Computed values

Crystal; Symmetry; Method; Remark; Highest Γ-point phonon frequency [cm⁻¹]
La5CuBi3; P6_3/mcm; r2SCAN+rVV10; without LO-TO splitting; 126
Zn2SnS4; I-42m; DFT (r2SCAN); without LO-TO splitting; 350